Task: estimate the ωB97M-V/SMD//B3LYP-D4 with no outer waters result for [Hf(OH)4(H2O)2]⁰(aq) (distorted octahedral, singlet).
Answer: IAO net charge q(Hf) 1.69 e, IAO group charge averaged over the water ligands 0.17 e, mean q_IAO per OH ligand -0.51 e and partial charge on the most positive H atom from intrinsic atomic orbital analysis 0.435 e

Q: What does ωB97X-D3(BJ) give for the product complex of the gas-phase abstraction Ru(C2H5)Cp(CO)2 + OH → Ru(CH3CH)Cp(CO)2 + H2O (doublet)?
A: The scissile C–H bond distance is 2.07 angstrom, the bond order (Mayer) of the C–H bond broken on going from reactants to products is 0.11, the O-H bond distance (bond that forms during the reaction) is 0.98 angstrom and the Mayer bond index of the O-H bond that the reaction creates is 0.95.

Task: estimate the transition-state theory with Eckart tunneling on PW6B95-D3(BJ)//ωB97X-D3(BJ) result for the ligand-exchange pathway from SiBr4 + Si2H6 to SiHBr3 + SiH3SiH2Br in the gas phase (remark: not checked against measurements).
Answer: log₁₀ of the rate coefficient in cm³ molecule⁻¹ s⁻¹ at 100 °C in the high-pressure limit -36.6, log₁₀ of the rate coefficient in cm³ molecule⁻¹ s⁻¹ at 200 °C in the high-pressure limit -31.9, log₁₀ of the rate coefficient in cm³ molecule⁻¹ s⁻¹ at 300 °C in the high-pressure limit -28.7 and log₁₀ of the rate coefficient in cm³ molecule⁻¹ s⁻¹ at 400 °C in the high-pressure limit -26.5

Task: estimate the HSE06 (partly with r²SCAN force constants) + T-matrix and Boltzmann transport result for a hydrogen interstitial in α-Al2O3 (charge -1, no free-carrier scattering, 1e20 defects/cm³) (remark: the same calculation in r2SCAN missed its lab check on dopants that give free carriers; the defect's scattering is probably a little low).
Answer: in-plane (⊥ c) lattice thermal conductivity at room temperature 31.7 W/mK and κ_ph(300 K) along c 33.1 W/mK